r²SCAN predicts that Ag5YBa2S6 (space group C2/m, #12) has a mean atomic volume of 23 A^3/atom. r²SCAN gives TlRbO2 (space group R3m, #160) an effective mass of electrons of 0.31 m_0. rVV10 predicts that PtSn2S3Se3 (space group P3m1, #156) (+2.4% uniaxial deformation along [0001]) has an E_strain of 0.955 meV atom⁻¹ and a uniaxial stress (+ tensile, − compressive) of 0.555 GPa. PET-OMat-S (machine-learned potential) predicts that RuTa5 (space group Cmmm, #65) (+1.5% uniaxial deformation along [100]) has a softest optical mode frequency at q = 0 (negative if unstable) of 98.26 cm^-1. GGA-PBEsol predicts that Ga4P2AsSb (space group Pmm2) (remark: doubtful) has a hole effective mass m_h* harmonically averaged over directions of 0.108 m_0. r2SCAN+rVV10 gives Al5AgNbTi (space group P4/mmm, #123) (fixed TiNbCuAl5 cell) a theoretical band gap of 0.0 eV. MEAM (force field) gives TiAl3-type Pd3V (biaxially strained by +2% in the (001) plane) (remark: without LO-TO splitting) a top zone-centre optical mode of 289 cm^-1. r²SCAN gives VTi2SiC4 (space group P3m1) a softest optical mode frequency at q = 0 (negative if unstable) of 97.50 cm^-1. rigid-ion Morse (force field) predicts that GeSiO4 (space group Cmmm, #65) (biaxially strained by -2% in the (001) plane) has an E_strain of 11.38 meV atom⁻¹ and a ⟨σ_∥⟩ (tension positive) of -10.72 GPa. DFT-LDA gives HfSn2S6 (space group P-3m1) a theoretical band gap of 1.0 eV. GGA-PBEsol predicts that MoW2Nb (space group F-43m, #216) has a directionally averaged bare plasma frequency of 7.452 eV, a bulk resistivity × MFP, directional mean of 7.833 10⁻¹⁶ Ω m², a Hill-averaged Poisson ratio of 0.306, a v_L (polycrystal) of 5.525 km/s, a speed of sound (shear waves, polycrystal) of 2.922 km/s and a Θ_D (elastic) of 386.2 K. SCAN+rVV10 predicts that Sr2SH2 (space group P-3m1, #164) has a theoretical band gap of 2.2 eV. SevenNet-l3i5 (machine-learned potential) predicts that Ca3TaO4 (space group P2/c) has a softest optical mode frequency at q = 0 (negative if unstable) of -82.53 cm^-1. r2SCAN+rVV10 predicts that TaRhO4 (space group I41md, #109) has a mean atomic volume of 11 A^3/atom. r2SCAN+SOC gives In2La4CaSrN2 (space group I4/mmm, #139) a mean density of states in a window of roughly ±0.2 eV centred on E_F of 0.405 states/eV per atom. AM05 predicts that Sn2CuNiCo (space group P3m1, #156) (fixed CoNiCuAl2 cell) has a theoretical band gap of 0.0 eV. PET-OMat-S (machine-learned potential) predicts that TiNb2Al9 (space group Fmmm) (at 7.5 GPa) has a softest optical mode frequency at q = 0 (negative if unstable) of 130.2 cm^-1. GGA-PBEsol predicts that Bi2Sn2O7 (space group C2/m) (remark: without LO-TO splitting) has a top zone-centre optical mode of 812 cm^-1. HSE predicts that Li4SrP2 (space group R-3m, #166) has a theoretical band gap of 1.6 eV. GGA-PBEsol gives Ti2N2S (space group I4/mmm) (on the lattice of Hf2N2S) a softest optical mode frequency at q = 0 (negative if unstable) of -168.6 cm^-1. r²SCAN gives SnZnSb2 (space group R3m, #160) (remark: without LO-TO splitting) a top zone-centre optical mode of 203 cm^-1. HSE predicts that TlSr2IO6 (space group R3, #146) (remark: doubtful: it includes the strain energy of another functional's geometry) has an E_f of -1.6 eV per atom. HSE gives Au2Mn (space group Immm, #71) (fixed MnPt2 cell) (remark: without LO-TO splitting) a top zone-centre optical mode of 228 cm^-1. SevenNet-0 (machine-learned potential) predicts that AlMgBa4 (space group P4/mmm, #123) has a bulk modulus B_0 of 15 GPa.